We ran DFT (r2SCAN) on a Zn atom (bonded to 5 O; 3.69 Å from the defect) at an O vacancy (charge 0; the missing O was bonded to 2 In and 2 Zn; nearest metals In at 1.4 Å, Zn at 2.1 Å, In at 2.7 Å, Zn at 3.2 Å and Zn at 3.3 Å) in amorphous In-Zn oxide (In:Zn = 1:3) (remark: such values missed their lab check; a learned potential made the glass; includes a lasting rearrangement of the glass) and found that its nuclear quadrupole coupling constant C_Q of ⁶⁷Zn is -18.3 MHz and its EFG asymmetry parameter η is 0.43.
We ran DFT (r2SCAN) on a Zn atom (bonded to 5 O; 3.82 Å from the defect) at an O vacancy (charge +2; the missing O was bonded to 1 Ga and 3 Zn; nearest metals Ga at 2.3 Å, Zn at 2.6 Å, Zn at 3.1 Å, Zn at 3.5 Å and Ga at 3.6 Å) in amorphous InGaZnO₄ with a low mass density of 5.53 g cm⁻³ (remark: such values missed their lab check; a learned potential made the glass) and found that its nuclear quadrupole coupling constant C_Q of ⁶⁷Zn is -26.8 MHz and its EFG asymmetry parameter η is 0.37.